{"formula": "WPt2Ni2", "sg": "C2/m", "xc": "r2SCAN", "unit-cell edge length a [Å]": 8.320, "cell length b [Å]": 3.726, "unit cell dimension c [Å]": 5.990}
{"formula": "Rb₂HgGeSe₄", "sg": "#82", "case": "strontium incorporated on the rubidium sublattice (8-fold site), 1/8 substitution", "xc": "r2SCAN", "energy of substitution [eV]": -0.53}
{"formula": "Ba₂GaTe₄", "sg": "#11", "case": "bismuth incorporated on the tellurium sublattice (site 2 of 3), 1/16 substitution", "xc": "OFR2", "remark": "doubtful: the k-mesh, or the interpolation on it, may be too coarse", "DOS within ~0.4 eV of E_F [states/eV per atom]": 0.284}
{"formula": "La2Rh4AgSb3", "sg": "P-4m2", "case": "neutral La-on-Rh antisite (site 2 of 3), 30-atom cell", "xc": "PBEsol", "remark": "doubtful: the average over energy may be far from the value at the Fermi level itself, and can even change the other way", "DOS within ~0.4 eV of E_F [states/eV per atom]": 0.556}
{"formula": "CsRbTe", "sg": "#129", "case": "selenium incorporated on the tellurium sublattice, 1/8 substitution", "xc": "r2SCAN", "unit-cell edge length a [Å]": 6.142, "unit cell dimension c [Å]": 8.702, "mean distance between the dopant and its 8 nearest neighbours [Å]": 3.657, "volumetric strain based on volume per atom [%]": -2.131}
{"formula": "Mg2SnSiP4", "sg": "I-4", "case": "(100) surface, 5.8 Å film", "xc": "PBEsol", "computed bandgap energy [eV]": 0.88}
{"formula": "FeCoNi₄S₈", "sg": "#119", "case": "bismuth incorporated on the sulfur sublattice (next to 1 Co and 3 Ni), 1/16 substitution", "xc": "rev-vdW-DF2", "DOS within ~0.4 eV of E_F [states/eV per atom]": 0.576}
{"formula": "SnGePb₃Si₃", "sg": "#8", "xc": "r2SCAN", "DOS within ~0.4 eV of E_F [states/eV per atom]": 0.125}
{"formula": "Hf5ZrC4N2", "sg": "P3m1", "case": "neutral C vacancy (site 3 of 4), 48-atom cell", "xc": "rVV10", "DOS within ~0.4 eV of E_F [states/eV per atom]": 0.215}
{"formula": "Mg₃VRh₄(110) surface", "sg": "#123", "case": "slab thickness = 4.3 Å", "xc": "LDA", "work function Φ [eV]": 3.68}
{"formula": "Sr₂AgGe₂", "sg": "#12", "case": "neutral silver vacancy defect, supercell size: 30 atoms, reference: pure elements", "xc": "WC", "remark": "doubtful: it includes the strain energy of another functional's geometry", "formation energy E_f [eV]": 1.03}
{"formula": "Al₅P₃Sb₂", "sg": "#44", "xc": "PBEsol", "frequency of the lowest Γ-point optical mode (negative values denote imaginary frequencies) [cm⁻¹]": 57.09}
{"formula": "YB2C2", "sg": "I4/mcm", "case": "Ta substituting for Y, 1 in 8", "xc": "optB88-vdW", "DOS within ~0.4 eV of E_F [states/eV per atom]": 0.167}
{"formula": "ZrTi₃C₂S₂(11-20) surface", "sg": "#156", "case": "slab thickness = 8.1 Å", "xc": "PBEsol", "mean nearest-neighbor separation [Å]": 2.172, "height difference between the highest and lowest nuclei in the film [Å]": 7.083, "shortest interatomic distance [Å]": 2.045}
{"formula": "Y₂Pt₆Si(100) surface", "sg": "#12", "case": "slab thickness = 9.3 Å", "xc": "PBEsol", "work function Φ [eV]": 4.23}
{"formula": "InGa₃P₂As₂", "sg": "#8", "xc": "GFN1-xTB (tight binding)", "formation energy referenced to the Pmc21 phases of In₂PAs and Ga₂PAs [meV atom⁻¹]": -120.0}
{"formula": "Pt4Cu5Al", "sg": "P-1", "xc": "HSE06", "DOS within ~0.4 eV of E_F [states/eV per atom]": 0.237}
{"formula": "Sc5S6", "sg": "C2/m", "case": "Mo substituting for Sc (site 3 of 3), 1 in 15", "xc": "r2SCAN", "energy of substitution [eV]": 4.22}
{"formula": "KUO₃", "sg": "#221", "xc": "r2SCAN", "average volume per atom [Å³ per atom]": 15.9}
{"formula": "Ag3VTe4", "sg": "Pmn21", "xc": "CAM-B3LYP", "remark": "doubtful", "computed width of the largest electronic gap close to E_F [eV]": 3.227, "computed E_gap (HOMO-LUMO) [eV]": 3.227}
{"formula": "RuNi₂Ga₃", "sg": "#123", "xc": "MACE-MPA-0 (machine-learned potential)", "frequency of the lowest Γ-point optical mode (negative values denote imaginary frequencies) [cm⁻¹]": 83.87}
{"formula": "SiO₂", "sg": "#182", "case": "bromine incorporated on the oxygen sublattice (site 1 of 2), 1/24 substitution", "xc": "r2SCAN+rVV10", "remark": "doubtful: it includes the strain energy of another functional's geometry", "energy of substitution [eV]": 5.61}
{"formula": "RbSrSb", "sg": "P4/nmm", "xc": "r2SCAN", "E_f [eV/atom]": -0.96}
{"formula": "D022 VPd₃(100) surface", "case": "slab thickness = 3.8 Å", "xc": "PBEsol", "remark": "not the ground state", "total magnetic moment per atom [μ_B/atom]": 0.38}